DFT-HSE06 run on trigonal Ac1 K3 O9 Pu2 (space group #156) finished: theoretical bandgap = 2.5 eV